Crystal, Symmetry, Method, Result
BaCaPd2Ga2, P-3m1, DFT-r2SCAN, field gradient Vzz (Ga) 11.9 ×10²¹ V/m²; field gradient's asymmetry (Ga) 0.00; quadrupole coupling size (Ga) 49.3 MHz; highest NQR line (Ga) 24.6 MHz
UNaK2Se4, P2/m, r2SCAN+rVV10, "sizes of spin moments (with spin-orbit coupling, U) 1.20 μB"
Au5Rh3Ba16, Cm, DFT-r2SCAN, volume 46.9 Å³ per atom
Au2NbZrGe4, P4mm, DFT-r2SCAN, plasma frequency 3.03 eV; rms Fermi velocity 4.94 ×10⁵ m/s; resistivity times mean free path 28.1 ×10⁻¹⁶ Ω m²; lowest plasma frequency 2.21 eV; highest plasma frequency 3.37 eV; resistivity times mean free path along best axis 23.0 ×10⁻¹⁶ Ω m²